atomic Cl overlayer on the Co-Si co-terminated (110) face of CoSi2, 1.21 nm² cell
functional: harmonic free energies on r²SCAN+rVV10//rev-vdW-DF2
remark: not checked against measurements; rough, and ignores reactions
equilibrium surface coverage at 200 °C under 10 Pa of Cl2: 9.9 per nm²
equilibrium surface coverage at 300 °C under 10 Pa of Cl2: 9.9 per nm²
equilibrium surface coverage at 400 °C under 10 Pa of Cl2: 9.9 per nm²

layer of atomically adsorbed fluorine on the Si termination of ZrSi2(021) (axis convention c < a < b), 0.92 nm² cell
functional: harmonic free energies on rev-vdW-DF2
remark: not checked against measurements; rough, and ignores reactions; a lower bound, as no denser layer was counted
equilibrium surface coverage at 200 °C under 10 Pa of F2: 18.6 per nm²
equilibrium surface coverage at 300 °C under 10 Pa of F2: 18.6 per nm²
equilibrium surface coverage at 400 °C under 10 Pa of F2: 18.6 per nm²

NH3-covered Al-terminated θ-CuAl2(001), 1.46 nm² cell
functional: harmonic free energies on rev-vdW-DF2
remark: not checked against measurements; rough, and ignores reactions
equilibrium surface coverage at 200 °C under 10 Pa of NH3: 0.0 per nm²
equilibrium surface coverage at 300 °C under 10 Pa of NH3: 0.0 per nm²
equilibrium surface coverage at 400 °C under 10 Pa of NH3: 0.0 per nm²

adsorbed layer of nitrogen atoms on the Si termination of HfSi(210) (lattice constants a > c > b), 1.07 nm² cell
functional: harmonic free energies on RPBE//rev-vdW-DF2
remark: not checked against measurements; rough, and ignores reactions
equilibrium surface coverage at 300 °C under 10 Pa of N2: 3.7 per nm²
equilibrium surface coverage at 400 °C under 10 Pa of N2: 0.9 per nm²

Ir(111) with an adlayer of N atoms, 1.03 nm² cell
functional: harmonic free energies on rev-vdW-DF2
remark: rough, and ignores reactions
equilibrium surface coverage at 200 °C under 10 Pa of N2: 0.0 per nm²
equilibrium surface coverage at 300 °C under 10 Pa of N2: 0.0 per nm²
equilibrium surface coverage at 400 °C under 10 Pa of N2: 0.0 per nm²

Pt(111) with an adlayer of N atoms, 1.29 nm² cell
functional: harmonic free energies on optB88-vdW//rev-vdW-DF2
remark: rough, and ignores reactions
equilibrium surface coverage at 200 °C under 10 Pa of N2: 0.0 per nm²
equilibrium surface coverage at 300 °C under 10 Pa of N2: 0.0 per nm²
equilibrium surface coverage at 400 °C under 10 Pa of N2: 0.0 per nm²

Ru(0001) with an adlayer of Zn atoms, 1.02 nm² cell
functional: harmonic free energies on r²SCAN+rVV10//rev-vdW-DF2
remark: not checked against measurements; rough, and ignores reactions; a lower bound, as no denser layer was counted
equilibrium coverage (200 °C, under 10 Pa of Zn): 15.7 per nm²
equilibrium coverage (300 °C, under 10 Pa of Zn): 15.7 per nm²
equilibrium coverage (400 °C, under 10 Pa of Zn): 15.7 per nm²

Rh(111) with an adlayer of O atoms, 1.01 nm² cell
functional: harmonic free energies on r²SCAN+rVV10//rev-vdW-DF2
remark: rough, and ignores reactions; a lower bound, as no denser layer was counted
equilibrium surface coverage at 200 °C under 10 Pa of O2: 15.9 per nm²

Co(0001) with an adlayer of Zn atoms, 0.85 nm² cell
functional: harmonic free energies on optB88-vdW//rev-vdW-DF2
remark: not checked against measurements; rough, and ignores reactions
equilibrium coverage (400 °C, under 10 Pa of Zn): 14.1 per nm²

an adlayer of atomic N on Al-terminated D023-ZrAl3(110), 1.47 nm² cell
functional: harmonic free energies on RPBE//rev-vdW-DF2
remark: not checked against measurements; rough, and ignores reactions; a lower bound, as no denser layer was counted
equilibrium surface coverage at 200 °C under 10 Pa of N2: 10.2 per nm²
equilibrium surface coverage at 300 °C under 10 Pa of N2: 10.2 per nm²

atomic Cl overlayer on the Al-Ru co-terminated (110) face of RuAl, 1.01 nm² cell
functional: harmonic free energies on rev-vdW-DF2
remark: not checked against measurements; rough, and ignores reactions
equilibrium surface coverage at 200 °C under 10 Pa of Cl2: 9.9 per nm²
equilibrium surface coverage at 300 °C under 10 Pa of Cl2: 9.9 per nm²
equilibrium surface coverage at 400 °C under 10 Pa of Cl2: 7.9 per nm²

Cu(111) with an adlayer of H atoms, 0.9 nm² cell
functional: harmonic free energies on rev-vdW-DF2
remark: rough, and ignores reactions
equilibrium surface coverage at 200 °C under 10 Pa of H2: 0.0 per nm²
equilibrium surface coverage at 300 °C under 10 Pa of H2: 0.0 per nm²
equilibrium surface coverage at 400 °C under 10 Pa of H2: 0.0 per nm²

an adlayer of atomic F on Si/Ti-terminated Ti5Si3(0001), 1.44 nm² cell
functional: harmonic free energies on r²SCAN+rVV10//rev-vdW-DF2
remark: not checked against measurements; rough, and ignores reactions; a lower bound, as no denser layer was counted
equilibrium surface coverage at 200 °C under 10 Pa of F2: 18.1 per nm²
equilibrium surface coverage at 300 °C under 10 Pa of F2: 18.1 per nm²
equilibrium surface coverage at 400 °C under 10 Pa of F2: 18.1 per nm²

overlayer of N atoms on the mixed Ni/Si termination of NiSi(010) (axes chosen so that b < a < c), 1.16 nm² cell
functional: harmonic free energies on rev-vdW-DF2
remark: not checked against measurements; rough, and ignores reactions; a lower bound, as no denser layer was counted
equilibrium surface coverage at 200 °C under 10 Pa of N2: 6.9 per nm²
equilibrium surface coverage at 300 °C under 10 Pa of N2: 6.9 per nm²
equilibrium surface coverage at 400 °C under 10 Pa of N2: 6.9 per nm²